Calculated properties

Q: What does r2SCAN give for an O dangling bond (backed by one Ge) with added H near the interface of GeO2 on Ge(111) (5.3 Å from interface 2 on the amorphous GeO2 side) (remark: one site in one model; a lower structure may be missing; not checked against measurements)?
A: The binding energy relative to an isolated H atom with the Fermi level at the Ge valence band maximum (positive = bound) is 4.46 eV, the BE relative to gas-phase atomic H (E_F = (E_C + E_V)/2 of Ge, positive = favorable binding) is 4.32 eV and the binding energy relative to an isolated H atom with the Fermi level at the Ge conduction band minimum (positive = bound) is 4.19 eV.

Q: What does r2SCAN give for an O vacancy with added H near the interface of Si4O5N2 on Si(001) (4.7 Å into the amorphous Si4O5N2 from interface 1) (remark: one site in one model; not checked against measurements)?
A: The binding energy of H relative to a free H atom (positive if bound), charge state 0 before and after binding is 3.15 eV, the BE relative to gas-phase atomic H (E_F = (E_C + E_V)/2 of Si, positive = favorable binding) is 3.15 eV and the binding energy relative to an isolated H atom with the Fermi level at the Si conduction band minimum (positive = bound) is 3.15 eV.

Q: What does r2SCAN give for P_Si + H near the 4H-SiC/SiO2 interface (polar faces) (in the 4H-SiC, 5.8 Å away from interface 1 with SiO2, Si face (0001)) (remark: one site in one model; the passivant doesn't stay bonded at the defect; not checked against measurements)?
A: The binding energy relative to an isolated H atom (positive if bound) with the Fermi level at the 4H-SiC valence band maximum is 0.97 eV, the hydrogen binding energy referenced to the isolated atom (Fermi energy at the center of the 4H-SiC bandgap, positive if favorable) is 0.28 eV and the binding energy relative to an isolated H atom with the Fermi level at the conduction band minimum of 4H-SiC (positive = bound) is 1.58 eV.

Q: What does HISS give for oxygen vacancy with incorporated hydrogen near the interface between amorphous ZrO2 and the amorphous SiO2 beneath it (1.2 Å from interface 1 on the amorphous ZrO2 side) (remark: one site in one model; not checked against measurements)?
A: The binding energy of H relative to a free H atom (positive if bound), charge state +1 before and after binding is 3.57 eV and the binding energy with respect to atomic H (positive = exothermic binding) at E_F = E_C of amorphous ZrO2 is 2.05 eV.

Task: estimate the HSE06 result for C on Ga's site with added H near the interface of Si3N4 on the polar faces of GaN (Si3N4/GaN interface 1, gallium-polar (0001) orientation of the GaN, 5.7 Å into the GaN) (remark: one site in one model; not checked against measurements).
Answer: binding energy of H relative to a free H atom (positive if bound), charge state 0 before and after binding 3.48 eV and E_b vs. free H atom (E_F = E_c of GaN, > 0 if bound) 3.48 eV

Task: estimate the HISS result for nitrogen on the oxygen site with added hydrogen near the interface of a-HfO2 on a-In2O3 (0.6 Å from interface 1 on the amorphous In2O3 side) (remark: one site in one model; includes a wider rearrangement of the stack; a lower state of another sort isn't counted; the passivant doesn't stay bonded at the defect; an unsure charge correction; its depth differs with its charge; not checked against measurements).
Answer: binding energy of H relative to a free H atom (positive if bound), charge state +5 before and after binding 3.00 eV, detachment energy of hydrogen as a free atom when the Fermi level lies at the valence band edge of amorphous In2O3 6.03 eV and binding energy of H relative to a free H atom (positive if bound), Fermi level at midgap of amorphous In2O3 4.55 eV

Task: estimate the HSE06 result for the nitrogen vacancy with added hydrogen near the interface of pseudomorphic Al0.25Ga0.75N on GaN(0001) (1.6 Å into the Al0.25Ga0.75N from interface 2, the N face, (000-1), of GaN against Al0.25Ga0.75N) (remark: one site in one model; the passivant doesn't stay bonded at the defect; not checked against measurements).
Answer: binding energy of H relative to a free H atom (positive if bound), charge state +2 before and after binding 3.41 eV, binding energy with respect to free atomic hydrogen (positive if favorable) for a Fermi level at the GaN valence band edge 2.92 eV and binding energy relative to an isolated H atom with the Fermi level at midgap of GaN (positive = bound) 2.20 eV

Task: estimate the HSE06 result for nitrogen on the oxygen site with added hydrogen near the interface of a-SiO2 on a-InGaZnO4 (3.0 Å from interface 1 on the amorphous InGaZnO4 side) (remark: one site in one model; includes a wider rearrangement of the stack; the passivant doesn't stay bonded at the defect; not checked against measurements).
Answer: binding energy of H relative to a free H atom (positive if bound), charge state +2 before and after binding 4.10 eV